AgMnTiS<sub>4</sub> (space group #74) was studied in DFT (r2SCAN), where its electronic DOS in a window of about ±0.4 eV centered on the Fermi energy equals 0.335 states/eV per atom and its maximum local spin moment equals 3.559 μB. Within AM05, AlB2-type MgB<sub>2</sub> is found to have an electronic DOS in a window of about ±0.4 eV centered on the Fermi energy of 0.230 states/eV per atom. Within DFT-PBEsol, a neutral missing B atom in TiMoB<sub>4</sub> (space group #191) (24-atom simulation cell) is found to have an electronic DOS in a window of about ±0.4 eV centered on the Fermi energy of 0.303 states/eV per atom. Ni replacing Rh in MnRhPt<sub>6</sub> (space group #139) (site fraction 1/4) was studied in DFT-PBEsol, where its electronic DOS in a window of about ±0.4 eV centered on the Fermi energy equals 1.153 states/eV per atom, its degree of spin polarisation around E<sub>F</sub> equals -0.86 %, its net μ<sub>spin</sub> per cell equals 1.181 μB and its maximum local spin moment equals 3.850 μB. As replacing S (site 2 of 5) in NbW<sub>2</sub>S<sub>5</sub>Te (space group #8) (6.67% As-doped) was studied in HSEsol, where its electronic DOS in a window of about ±0.4 eV centered on the Fermi energy equals 0.332 states/eV per atom. A neutral Ir vacancy in Ti2Ir2Sn (space group P4/mbm) (30-atom cell) was studied in DFT (r2SCAN), where its electronic DOS in a window of about ±0.4 eV centered on the Fermi energy equals 0.482 states/eV per atom. Within DFT (r2SCAN), Si replacing C in orthorhombic Mo<sub>2</sub>C (site fraction 1/8) is found to have an electronic DOS in a window of about ±0.4 eV centered on the Fermi energy of 0.581 states/eV per atom. Si replacing Al (site 6 of 6) in PtNiCu<sub>2</sub>Al<sub>6</sub> (space group #156) (site fraction 1/24) was studied in r2SCAN+rVV10+SOC, where its electronic DOS in a window of about ±0.4 eV centered on the Fermi energy equals 0.192 states/eV per atom. Sn replacing Pd in CsCl-type PdAl (6.25% Sn-doped) was studied in DFT-PBEsol, where its electronic DOS in a window of about ±0.4 eV centered on the Fermi energy equals 0.290 states/eV per atom. Neutral Sn on the vanadium site in VSnS<sub>4</sub> (space group #74) (36-atom simulation cell) was studied in DFT (r2SCAN), where its electronic DOS in a window of about ±0.4 eV centered on the Fermi energy equals 0.301 states/eV per atom, its degree of spin polarisation around E<sub>F</sub> equals 76.74 %, its net μ<sub>spin</sub> per cell equals 5.001 μB and its maximum local spin moment equals 1.338 μB. Sr replacing Hf in Hf<sub>2</sub>Ge (space group #140) (site fraction 1/16) was studied in optB88-vdW, where its electronic DOS in a window of about ±0.4 eV centered on the Fermi energy equals 0.608 states/eV per atom. Sc<sub>4</sub>CSe<sub>3</sub> (space group #65) was studied in HISS, where its electronic DOS in a window of about ±0.4 eV centered on the Fermi energy equals 0.248 states/eV per atom, its polycrystalline shear modulus in the Voigt-Reuss-Hill approximation equals 71.45 GPa, its modulus of elasticity (Hill average) equals 173.8 GPa, its ν<sub>VRH</sub> equals 0.217, its longitudinal sound velocity v<sub>l</sub> (polycrystalline) equals 6.366 km/s and its v<sub>t</sub> (polycrystal) equals 3.829 km/s.